Computed values

We ran r2SCAN on ZnSbF5 (space group Cc) and found that its bulk over shear modulus is 1.28, its longitudinal sound speed is 2.83 km/s, its transverse sound speed is 1.75 km/s, its mean sound speed is 1.93 km/s, its Debye temperature is 233 K and its minimum lattice thermal conductivity is 0.58 W/(m K).
We ran r2SCAN on YZr (space group Pbcm) (remark: metallic, and in good metals electrons carry most of the heat) and found that its bulk over shear modulus is 1.92, its longitudinal sound speed is 4.18 km/s, its transverse sound speed is 2.32 km/s, its mean sound speed is 2.58 km/s, its Debye temperature is 252 K and its minimum lattice thermal conductivity is 0.53 W/(m K).
We ran r2SCAN on α-cobalt dicyanamide and found that its bulk over shear modulus is 1.60, its longitudinal sound speed is 4.14 km/s, its transverse sound speed is 2.42 km/s, its mean sound speed is 2.68 km/s, its Debye temperature is 329 K and its minimum lattice thermal conductivity is 0.85 W/(m K).
We ran r2SCAN on BaLu2S4 (space group Pnma) and found that its bulk over shear modulus is 1.76, its longitudinal sound speed is 4.50 km/s, its transverse sound speed is 2.56 km/s, its mean sound speed is 2.85 km/s, its Debye temperature is 292 K and its minimum lattice thermal conductivity is 0.63 W/(m K).
When tetragonal perovskite TiSnO3 is calculated with r2SCAN, the bulk over shear modulus is 1.83, the longitudinal sound speed is 4.90 km/s, the transverse sound speed is 2.75 km/s, the mean sound speed is 3.06 km/s, the Debye temperature is 385 K and the minimum lattice thermal conductivity is 1.0 W/(m K).
We ran r2SCAN on VTc (space group Pm-3m) (remark: metallic, and in good metals electrons carry most of the heat) and found that its bulk over shear modulus is 2.00, its longitudinal sound speed is 7.08 km/s, its transverse sound speed is 3.88 km/s, its mean sound speed is 4.33 km/s, its Debye temperature is 540 K and its minimum lattice thermal conductivity is 1.5 W/(m K).
When Ca2ZnN2 (space group C2/m) is calculated with r2SCAN, the bulk over shear modulus is 2.03, the longitudinal sound speed is 5.64 km/s, the transverse sound speed is 3.08 km/s, the mean sound speed is 3.43 km/s, the Debye temperature is 403 K and the minimum lattice thermal conductivity is 1.0 W/(m K).
When P2S7 (space group P21/c) is calculated with r²SCAN+rVV10, the bulk over shear modulus is 1.80, the longitudinal sound speed is 3.17 km/s, the transverse sound speed is 1.79 km/s, the mean sound speed is 1.99 km/s, the Debye temperature is 204 K and the minimum lattice thermal conductivity is 0.44 W/(m K).
When Ta2Rh3Ir3 (space group Pmmm) is calculated with r2SCAN (remark: metallic, and in good metals electrons carry most of the heat), the bulk over shear modulus is 1.62, the longitudinal sound speed is 5.72 km/s, the transverse sound speed is 3.33 km/s, the mean sound speed is 3.69 km/s, the Debye temperature is 450 K and the minimum lattice thermal conductivity is 1.2 W/(m K).
We ran r2SCAN on Zr2Ti2In (space group I4/mmm) (remark: metallic, and in good metals electrons carry most of the heat) and found that its bulk over shear modulus is 2.29, its longitudinal sound speed is 5.02 km/s, its transverse sound speed is 2.64 km/s, its mean sound speed is 2.95 km/s, its Debye temperature is 321 K and its minimum lattice thermal conductivity is 0.76 W/(m K).
When CaPt6Ga4 (space group P-6m2) is calculated with r2SCAN (remark: metallic, and in good metals electrons carry most of the heat), the bulk over shear modulus is 3.31, the longitudinal sound speed is 4.18 km/s, the transverse sound speed is 1.94 km/s, the mean sound speed is 2.19 km/s, the Debye temperature is 256 K and the minimum lattice thermal conductivity is 0.69 W/(m K).
When Sc2Zr3 (space group R-3m) is calculated with r2SCAN (remark: metallic, and in good metals electrons carry most of the heat), the bulk over shear modulus is 2.56, the longitudinal sound speed is 4.63 km/s, the transverse sound speed is 2.34 km/s, the mean sound speed is 2.63 km/s, the Debye temperature is 272 K and the minimum lattice thermal conductivity is 0.63 W/(m K).
We ran r2SCAN on La2Ru3Ir (space group R-3m) (remark: metallic, and in good metals electrons carry most of the heat) and found that its bulk over shear modulus is 11.8, its longitudinal sound speed is 3.96 km/s, its transverse sound speed is 1.09 km/s, its mean sound speed is 1.25 km/s, its Debye temperature is 139 K and its minimum lattice thermal conductivity is 0.48 W/(m K).
When Sc4Ir2PdGa (space group R-3m) is calculated with r2SCAN (remark: metallic, and in good metals electrons carry most of the heat), the bulk over shear modulus is 2.96, the longitudinal sound speed is 4.76 km/s, the transverse sound speed is 2.30 km/s, the mean sound speed is 2.58 km/s, the Debye temperature is 297 K and the minimum lattice thermal conductivity is 0.78 W/(m K).
We ran r²SCAN+U+rVV10 on pyrochroite manganese(II) hydroxide (space group P-3m1) and found that its bulk over shear modulus is 1.76, its longitudinal sound speed is 5.48 km/s, its transverse sound speed is 3.12 km/s, its mean sound speed is 3.46 km/s, its Debye temperature is 500 K and its minimum lattice thermal conductivity is 1.5 W/(m K).
We ran r2SCAN on lead-tin yellow type I (Pb2SnO4) (space group P42/mbc) and found that its bulk over shear modulus is 3.85, its longitudinal sound speed is 3.11 km/s, its transverse sound speed is 1.37 km/s, its mean sound speed is 1.54 km/s, its Debye temperature is 177 K and its minimum lattice thermal conductivity is 0.48 W/(m K).
We ran r2SCAN on Sr12Au6Sn (space group Im-3) (remark: metallic, and in good metals electrons carry most of the heat) and found that its bulk over shear modulus is 2.74, its longitudinal sound speed is 2.50 km/s, its transverse sound speed is 1.24 km/s, its mean sound speed is 1.39 km/s, its Debye temperature is 126 K and its minimum lattice thermal conductivity is 0.26 W/(m K).
When Hf3NbN (space group Pm-3m) is calculated with r2SCAN (remark: metallic, and in good metals electrons carry most of the heat), the bulk over shear modulus is 1.80, the longitudinal sound speed is 4.94 km/s, the transverse sound speed is 2.79 km/s, the mean sound speed is 3.10 km/s, the Debye temperature is 355 K and the minimum lattice thermal conductivity is 0.87 W/(m K).
We ran r2SCAN on BiZrO4 (space group Cmmm) (remark: metallic, and in good metals electrons carry most of the heat) and found that its bulk over shear modulus is 2.29, its longitudinal sound speed is 6.05 km/s, its transverse sound speed is 3.18 km/s, its mean sound speed is 3.55 km/s, its Debye temperature is 438 K and its minimum lattice thermal conductivity is 1.2 W/(m K).
When FePd7 (space group I4/mmm) is calculated with r2SCAN (remark: metallic, and in good metals electrons carry most of the heat), the bulk over shear modulus is 2.81, the longitudinal sound speed is 4.90 km/s, the transverse sound speed is 2.41 km/s, the mean sound speed is 2.71 km/s, the Debye temperature is 329 K and the minimum lattice thermal conductivity is 0.90 W/(m K).
We ran r2SCAN on Ti4IrS8 (space group C2/m) (remark: metallic, and in good metals electrons carry most of the heat) and found that its bulk over shear modulus is 1.54, its longitudinal sound speed is 5.86 km/s, its transverse sound speed is 3.46 km/s, its mean sound speed is 3.83 km/s, its Debye temperature is 438 K and its minimum lattice thermal conductivity is 1.0 W/(m K).
When HfRh4In3 (space group I4/mmm) is calculated with r2SCAN (remark: metallic, and in good metals electrons carry most of the heat), the bulk over shear modulus is 2.42, the longitudinal sound speed is 4.86 km/s, the transverse sound speed is 2.51 km/s, the mean sound speed is 2.81 km/s, the Debye temperature is 328 K and the minimum lattice thermal conductivity is 0.85 W/(m K).
When SrPdPt2Ge2 (space group P-3m1) is calculated with r2SCAN (remark: metallic, and in good metals electrons carry most of the heat), the bulk over shear modulus is 2.74, the longitudinal sound speed is 3.84 km/s, the transverse sound speed is 1.90 km/s, the mean sound speed is 2.14 km/s, the Debye temperature is 237 K and the minimum lattice thermal conductivity is 0.59 W/(m K).
We ran r2SCAN on Hf5Pd3 (space group P4/mmm) (remark: metallic, and in good metals electrons carry most of the heat) and found that its bulk over shear modulus is 2.76, its longitudinal sound speed is 3.99 km/s, its transverse sound speed is 1.97 km/s, its mean sound speed is 2.21 km/s, its Debye temperature is 246 K and its minimum lattice thermal conductivity is 0.62 W/(m K).
When Fr2LiIr(CN)6 (space group Fm-3m) is calculated with r2SCAN, the bulk over shear modulus is 3.92, the longitudinal sound speed is 2.95 km/s, the transverse sound speed is 1.29 km/s, the mean sound speed is 1.45 km/s, the Debye temperature is 161 K and the minimum lattice thermal conductivity is 0.43 W/(m K).
When Mg3Zr3N (space group Fd-3m) is calculated with r2SCAN (remark: metallic, and in good metals electrons carry most of the heat), the bulk over shear modulus is 1.75, the longitudinal sound speed is 6.09 km/s, the transverse sound speed is 3.47 km/s, the mean sound speed is 3.85 km/s, the Debye temperature is 433 K and the minimum lattice thermal conductivity is 1.0 W/(m K).
When Hf4C3 (space group R-3m) is calculated with r2SCAN (remark: metallic, and in good metals electrons carry most of the heat), the bulk over shear modulus is 1.93, the longitudinal sound speed is 4.97 km/s, the transverse sound speed is 2.75 km/s, the mean sound speed is 3.07 km/s, the Debye temperature is 377 K and the minimum lattice thermal conductivity is 0.99 W/(m K).
When Ba3AlS4Cl (space group Pnma) is calculated with r²SCAN+rVV10, the bulk over shear modulus is 2.01, the longitudinal sound speed is 4.35 km/s, the transverse sound speed is 2.38 km/s, the mean sound speed is 2.66 km/s, the Debye temperature is 262 K and the minimum lattice thermal conductivity is 0.56 W/(m K).
When Ba3Ga2NbO9 (space group P-3m1) is calculated with r2SCAN (remark: metallic, and in good metals electrons carry most of the heat), the bulk over shear modulus is 1.93, the longitudinal sound speed is 6.36 km/s, the transverse sound speed is 3.52 km/s, the mean sound speed is 3.93 km/s, the Debye temperature is 497 K and the minimum lattice thermal conductivity is 1.3 W/(m K).
We ran r2SCAN on cobalt mercury selenocyanate (HgCo(SeCN)4) (space group I-4) and found that its bulk over shear modulus is 2.35, its longitudinal sound speed is 2.05 km/s, its transverse sound speed is 1.07 km/s, its mean sound speed is 1.19 km/s, its Debye temperature is 127 K and its minimum lattice thermal conductivity is 0.30 W/(m K).
We ran r2SCAN on TaVMo6 (space group Cmmm) (remark: metallic, and in good metals electrons carry most of the heat) and found that its bulk over shear modulus is 2.28, its longitudinal sound speed is 6.15 km/s, its transverse sound speed is 3.23 km/s, its mean sound speed is 3.62 km/s, its Debye temperature is 431 K and its minimum lattice thermal conductivity is 1.1 W/(m K).
We ran r2SCAN on Au2SiBi (space group R-3m) (remark: metallic, and in good metals electrons carry most of the heat) and found that its bulk over shear modulus is 4.78, its longitudinal sound speed is 3.22 km/s, its transverse sound speed is 1.30 km/s, its mean sound speed is 1.47 km/s, its Debye temperature is 159 K and its minimum lattice thermal conductivity is 0.42 W/(m K).